- Ba₂ScGaO₄F₂ (I4/mmm, #139): mBJ (remark: doubtful) average electron effective mass 3.90 m_0